DFT (PBE) run on ordered InAs0.5Sb0.5 (P-4m2), at 1.5 GPa finished: lattice constant a = 4.488 Å, lattice constant c = 6.342 Å, density = 5.543 g/cm³, mean distance to the nearest neighbour = 2.718 Å, shortest distance from As to its first shell of neighbours = 2.688 Å, longest distance from As to its first shell of neighbours = 2.688 Å
DFT (PBEsol) run on ordered Sn0.5Ge0.5O2 (Pmn21), +1% uniaxial strain along [100] finished: lattice constant a = 3.096 Å, lattice constant b = 9.203 Å, lattice constant c = 4.559 Å, density = 6.529 g/cm³, mean distance to the nearest neighbour = 1.941 Å, shortest distance from Sn to its first shell of neighbours = 2.033 Å